hexagonal ScVB₄ (space group P6/mmm, No. 191) by r²SCAN → electric field gradient Vzz at Sc 1.85 ×10²¹ V/m², electric field gradient asymmetry η at the scandium nucleus 0.00, magnitude of CQ(Sc) 9.85 MHz, maximum scandium nuclear quadrupole resonance (NQR) frequency 2.11 MHz, electric field gradient Vzz at V -0.84 ×10²¹ V/m², electric field gradient asymmetry η at the vanadium nucleus 0.00
rhombohedral In₁₂Ga₆Ge (space group R-3, No. 148) by r²SCAN → resistivity–mean free path product along the worst axis 17.0 ×10⁻¹⁶ Ω m²
monoclinic VMo₂S₄ (space group C2/m, No. 12) by r²SCAN → Bader partial charge averaged over V sites 1.33 e, Bader partial charge averaged over Mo sites 1.23 e, Bader partial charge averaged over S sites -0.95 e
tetragonal La₅ZnGa₂ (space group I4/mcm, No. 140) by r²SCAN → plasma frequency ωp 2.06 eV, r.m.s. Fermi speed 2.34 ×10⁵ m/s, interconnect figure of merit ρλ 30.7 ×10⁻¹⁶ Ω m², smallest principal plasma frequency 1.58 eV, largest principal value of ωp 2.25 eV, resistivity–mean free path product along the best axis 26.2 ×10⁻¹⁶ Ω m²